When CaLaRh2 intermetallic (Fm-3m, no. 225) is calculated with DFT-r2SCAN, the heat of formation is -0.5 eV per atom.

When copper gold sulfide (Cu3AuS2) (P1, no. 1) is calculated with DFT-r2SCAN, the stiffness matrix element C44 is 37.7 GPa, the stiffness matrix element C55 is 23.3 GPa, the stiffness matrix element C66 is 19.4 GPa, the stiffness matrix element C14 is 4.1 GPa, the stiffness matrix element C15 is 2.6 GPa and the stiffness matrix element C16 is -5.2 GPa.

When calcium gallium silicide (Ca2Ga2Si) (C2/m, no. 12) is calculated with DFT-r2SCAN, the intensity reflection coefficient at 450 nm is 47 %, the intensity reflection coefficient at 550 nm is 49 %, the intensity reflection coefficient at 633 nm is 46 % and the intensity reflection coefficient at 650 nm is 46 %.

When Mg6AuAl2 intermetallic (P-62m, no. 189) is calculated with DFT-r2SCAN, the Im ε_inter at ħω = 0.5 eV is 135, the Im ε_inter at ħω = 0.75 eV is 73, the Im ε_inter at ħω = 1 eV is 55, the Im ε_inter at ħω = 1.25 eV is 52, the Im ε_inter at ħω = 1.5 eV is 52 and the Im ε_inter at ħω = 2 eV is 23.

When potassium copper arsenide (K5CuAs2) (P63/mmc, no. 194) is calculated with r2SCAN+rVV10, the Bader volume averaged over K sites is 25.3 Å³, the Bader volume averaged over Cu sites is 27.4 Å³ and the Bader volume averaged over As sites is 52.9 Å³.

We ran DFT-r2SCAN on Nb4SiBi2 (I4/mcm, no. 140) and found that its Im ε_inter at ħω = 3 eV is 19 and its Im ε_inter at ħω = 5 eV is 13.

We ran DFT-r2SCAN on HfTi3Ru4 (Pmmm) and found that its real relative permittivity (n² − k²) at 633 nm is 21 and its imaginary part of the dielectric function at 633 nm is 36.

When niobium oxide (Nb6O) (C2/m, no. 12) is calculated with DFT-r2SCAN, the intensity reflection coefficient at 450 nm is 54 %, the intensity reflection coefficient at 550 nm is 56 %, the intensity reflection coefficient at 633 nm is 60 % and the intensity reflection coefficient at 650 nm is 60 %.

When PbPtPuO6 (P-31c) is calculated with DFT-r2SCAN, the energy above the hull (EAH) is 182 meV per atom, the cohesive energy is 4.78 eV per atom, the theoretical density is 9.16 g/cm^3 and the DFT+SOC formation energy is -1.635 eV per atom.

When yttrium nickel boride (YNi4B2) (P42/mnm, no. 136) is calculated with DFT-r2SCAN, the Bader volume averaged over Y sites is 12.6 Å³, the Bader volume averaged over Ni sites is 11.2 Å³ and the Bader volume averaged over B sites is 9.6 Å³.

We ran r2SCAN+rVV10 shifted to the HSE06 gap on C13H11CuNO4 (Cc, no. 9) and found that its long-wavelength index of refraction is 1.88, its ε_inf is 3.53, its refractive index n (λ = 589 nm) is 1.96, its static electronic birefringence is 0.165, its birefringence at a wavelength of 589 nm is 0.210 and its V-number is 13.

When lithium bismuth selenide (LiBiSe2) (R-3m, no. 166) is calculated with DFT-r2SCAN, the electron DOS effective mass is 0.29 m_e, the conduction band effective density of states N_c at 300 K is 4e+18 cm⁻³, the CB1–CB2 separation is 1.01 eV, the m_h* is 0.87 m_e, the hole density-of-states effective mass is 1.6 m_e and the N_v at 300 K is 5.2e+19 cm⁻³.

When In4CrCl6 (P4/mnc) is calculated with r2SCAN+U+rVV10, the calculated band gap is 1.3 eV.

When rhodium silicide (Rh12Si5) (I4/m, no. 87) is calculated with DFT-r2SCAN, the heat of formation is -0.6 eV per atom.

When ZrPt4Zn3 (Pmma) is calculated with DFT-r2SCAN, the heat of formation is -0.8 eV per atom.

We ran DFT-r2SCAN on BaIr4Se8 (C2/m) and found that its effective mass of electrons at an angle of 6° to the crystallographic c axis is 0.60 m_e, its m_e* along b is 1.1 m_e and its effective electron mass at 6° to the a* axis is 3.3 m_e.

When Fe2Pt intermetallic (P63/mmc, no. 194) is calculated with DFT-r2SCAN, the ħω_p (intraband, unscreened) is 4.65 eV, the lowest-energy plasmon is 19.81 eV, the solar absorptance of an opaque sample is 40 %, the luminous transmittance T_lum for a 10 nm thin film is 17 %, the hyperbolic window width is 0.00 eV and the average interband ε₂ between 800 and 2500 nm is 30.

When Cu2HgGeTe2Se2 (C2, no. 5) is calculated with r2SCAN+rVV10, the n(Cu 3d) per atom summed over filled states is 9.8, the E_F-referenced center of mass of the occupied Cu 3d partial DOS is -2.37 eV, the n(Hg 5d) per atom summed over filled states is 10, the E_F-referenced center of mass of the occupied Hg 5d partial DOS is -7.45 eV, the n(Ge 4s) per atom summed over filled states is 1.4 and the E_F-referenced center of mass of the occupied Ge 4s partial DOS is -9.87 eV.

When KPuO2(NO3)3 (C2/c, no. 15) is calculated with r2SCAN+U, the opposite-spin valence band edge below the VBM is 0.10 eV and the energy separation between the spin-up and spin-down conduction band minima is 0.41 eV.

We ran r2SCAN+rVV10 on Zr(NH3)F4 (P-1, no. 2) and found that its energy above the hull (EAH) is 0.0 meV per atom, its cohesive energy is 4.86 eV per atom and its theoretical density is 3.55 g/cm^3.

When potassium palladium platinum oxide (K2PdPtO4) (Amm2, no. 38) is calculated with DFT-r2SCAN, the heat of formation is -1.0 eV per atom.

When KCaPrCl6 (P-31c) is calculated with r2SCAN+rVV10, the heat of formation is -2.6 eV per atom.

When barium silver palladium fluoride (BaAg2PdF6) (C2/m, no. 12) is calculated with DFT-r2SCAN, the electron DOS effective mass is 6.4 m_e, the conduction band effective density of states N_c at 300 K is 4.1e+20 cm⁻³, the CB1–CB2 separation is 2.06 eV, the m_h* is 5.1 m_e, the hole density-of-states effective mass is 7.8 m_e and the N_v at 300 K is 5.5e+20 cm⁻³.

We ran DFT-r2SCAN on yttrium iron selenide (Y3FeSe) (P21/m, no. 11) and found that its Bader volume averaged over Y sites is 21.7 Å³, its Bader volume averaged over Fe sites is 26.3 Å³ and its Bader volume averaged over Se sites is 32.1 Å³.

When NaCuI2Br6 (P-1, no. 2) is calculated with r2SCAN+rVV10, the Fermi-level DOS including spin-orbit effects is 0.22 per eV per atom.

We ran DFT-r2SCAN on strontium gold silicide (Sr2AuSi2) (C2/m, no. 12) and found that its heat of formation is -0.6 eV per atom.

We ran r2SCAN+rVV10 on Tl4CeS4 (C2/m) and found that its closest Ce–S contact distance is 2.70 angstrom and its closest Tl–S contact distance is 2.89 angstrom.

When Tl2CuCl2F2 (Cmce) is calculated with r2SCAN+U+rVV10, the average net Bader charge per Tl atom is 0.80 e, the average net Bader charge per Cu atom is 1.23 e, the average net Bader charge per Cl atom is -0.65 e and the average net Bader charge per F atom is -0.77 e.

When MgIn2Te2Se2 (C2, no. 5) is calculated with r2SCAN+rVV10, the m_e* at 7° from a is 0.17 m_e, the electron effective mass along a direction 7° from the reciprocal axis c* is 0.21 m_e and the m_e* along b is 0.22 m_e.

When Y6P5Te (C2/m, no. 12) is calculated with DFT-r2SCAN, the stiffness matrix element C11 is 161 GPa, the stiffness matrix element C12 is 41.7 GPa, the stiffness matrix element C13 is 54.4 GPa, the stiffness matrix element C22 is 163 GPa, the stiffness matrix element C23 is 54.4 GPa and the stiffness matrix element C33 is 150 GPa.

When ScRhIn intermetallic (Pnma, no. 62) is calculated with DFT-r2SCAN, the main component V_zz of the EFG tensor at Sc is 3.56 ×10²¹ V/m², the η_Q(Sc) is 0.03, the Sc quadrupolar coupling magnitude is 18.9 MHz, the position of the highest-frequency peak in the scandium NQR spectrum is 4.06 MHz, the main component V_zz of the EFG tensor at Rh is -11.0 ×10²¹ V/m² and the η_Q(Rh) is 0.53.

When Rb2SiSe4 (C2/m, no. 12) is calculated with r2SCAN+rVV10, the closest Si–Se contact distance is 2.20 angstrom and the closest Rb–Se contact distance is 3.42 angstrom.